Calculated properties

## 6-cation-layer rutile (P42/mnm) TiO₂(100) slab in vacuum, 2×2 cell, with 1 × (O replaced by 2 Cl) on each face per 54 Å² cell
r²SCAN on r²SCAN+rVV10 geometries results
remark: not checked against measurements
surface energy (mean of both faces, relative to the crystal and free HCl and H2O at 0 K): 0.72 J/m2
energy change from the bare film (per O replaced by 2 Cl, taking up HCl and giving off H2O, negative if favorable): -0.662 eV
magnitude of the difference between its faces' vacuum levels: 0.01 eV

## TiN(553) (Fm3̄m, cubic), unreconstructed, vicinal to Ti-ended (111), second lowest-energy edge termination in PBEsol at midway chemical potentials, whose least coordinated atom is Ti with 2 neighbours, with 0.33 fewer N atoms per period than the crystal and its terraces would have
r²SCAN+rVV10 on rescaled PBEsol geometries results
remark: not checked against measurements; run without spin, though a magnetic state lies lower
surface energy (chemical potentials midway between the pure elements' limits): 4.63 J/m2

## T-phase (P42/nmc) Hf₀.₅Zr₀.₅O₂ (001) film with 8 layers of metal ions and vacuum on both sides, indexed on a 3.6 × 3.6 × 5.2 Å cell, Hf and Zr in alternate planes, with 2 H2O taken up on each face per 26 Å² cell
one-shot HSE06 on r²SCAN+rVV10 orbitals and geometries results
remark: the same calculation in r2SCAN+rVV10 missed its lab check; it may have no barrier to the lower form; only metastable
surface energy (mean of both faces, relative to the crystal and free H2O at 0 K): 0.12 J/m2
energy change from the bare film (per H2O taken up, negative if favorable): -0.941 eV

## freestanding corundum-type Al₂O₃ (α phase, R3̄c) nanosheet with (112̄0) faces and a thickness of 6 cation layers, indexed on a 4.8 × 4.8 × 13.0 Å cell, with 1 × (O replaced by 2 Cl) on each face per 36 Å² cell
r²SCAN+rVV10 results
remark: not checked against measurements
surface energy (mean of both faces, relative to the crystal and free HCl and H2O at 0 K): 1.79 J/m2
energy relative to the bulk α (corundum, R-3c) phase and free HCl and H2O at 0 K: 330.6 meV per cation
energy change from the bare film (per O replaced by 2 Cl, taking up HCl and giving off H2O, negative if favorable): -1.653 eV
magnitude of the difference between its faces' vacuum levels: 0.00 eV
change in ionisation energy from the bare film (from the bulk band edge, mean of both faces): -0.49 eV

## a free-standing (001) film of 8 cation layers cut from tetragonal (P42/nmc) HfO2, indexed on a 3.6 × 3.6 × 5.2 Å cell, with 2 × (O replaced by 2 F) on each face per 25 Å² cell
r²SCAN on r²SCAN+rVV10 geometries results
remark: not checked against measurements; it may have no barrier to the lower form; only metastable
surface energy (mean of both faces, relative to the crystal and free HF and H2O at 0 K): -0.97 J/m2
energy relative to the bulk monoclinic (P21/c) phase and free HF and H2O at 0 K: -44.6 meV per cation
energy change from the bare film (per O replaced by 2 F, taking up HF and giving off H2O, negative if favorable): -1.948 eV

## (110) slab in vacuum with 4 cation layers cleaved from bulk α-PbO₂-type GeO₂ (space group Pbcn), indexed on a 4.3 × 5.3 × 4.8 Å cell, with 3 H2O taken up on each face per 33 Å² cell
one-shot HSE06 on r²SCAN+rVV10 orbitals and geometries results
remark: the same calculation in r2SCAN+rVV10 missed its lab check
surface energy (mean of both faces, relative to the crystal and free H2O at 0 K): -0.55 J/m2
energy change from the bare film (per H2O taken up, negative if favorable): -1.250 eV